Compound	Space group	Theory	Elastic shear modulus [GPa]	Elastic modulus [GPa]
GaTaO4	C2/m	DFT (r2SCAN)	71	191